Calculated properties

Compound, Symmetry, Case, Theory, Remark, Result
CrMn2AlB4, Pmmm, -, HSE06, -, calculated E_g 0.0 eV
VTiTaGe3, Imm2, -, MS2, doubtful: it includes the strain energy of another functional's geometry, E_f -0.1 eV atom⁻¹
Hg3SnS4, Pm-3m, -, PBEsol, -, lowest Γ-point phonon frequency excluding acoustic modes (imaginary reported as negative) 40.95 1/cm
BaSnF6, Fm-3m, "+1.6% biaxial strain in (111), no Poisson relaxation", HSE06, -, calculated E_g 8.0 eV
Ta2W7, P-3m1, at the lattice parameters of V2W7, PBEsol, -, DOS within ~0.2 eV of E_F 0.358 states/eV per atom
Sr2PtAl, R3m, -1.2% isotropic strain within the (0001) plane, r²SCAN, -, DOS within ~0.2 eV of E_F 0.741 states/eV per atom; average band velocity magnitude at E_F 4.475 10⁵ m/s; strain energy E_s 2.435 meV per atom; mean in-plane stress (negative in compression) -0.965 GPa
Ba3W2O9, R-3m, -, LDA, -, calculated minimum direct energy gap 2.659 eV
Sc4BiSe3, P2/c, -, HSE06, -, DOS within ~0.4 eV of E_F 0.444 states/eV per atom
CH4, I-43m, at 1.5 GPa, HSE06+D3, "doubtful: the pseudopotential, basis or grid may have caused an error", lowest Γ-point phonon frequency excluding acoustic modes (imaginary reported as negative) 208.6 1/cm
ZrNiGe2, P4/nmm, -, MS-B86bl, doubtful, DOS within ~0.2 eV of E_F 0.626 states/eV per atom
In5GaP6, P3m1, -, PBEsol, -, atomic volume 24 Å3/atom
Ag3CrH6, C2/m, -, HSE06, -, largest on-site spin moment 3.034 Bohr magnetons
FePt2Ni, P4/mmm, -0.5% uniaxial strain parallel to [100], PBEsol, -, atomic volume 13 Å3/atom
Hf2V6SiGe3, C2, -, PBEsol, -, lattice parameter along the a axis 8.559 Å; lattice constant b 8.196 Å; cell length c 5.104 Å; ρ_calc 8.428 g/cc; average distance from each atom to its closest neighbor 2.524 Å; conventional unit cell angle β 90.01 °
Ti4Co3IrP4, P-43m, on the lattice of Ti4Co3IrAs4, mBJ, -, median of the energy distribution of optical transitions 3.188 eV
NiAs-type ScTe, P63/mmc, -, PBEsol, -, DOS within ~0.2 eV of E_F 0.800 states/eV per atom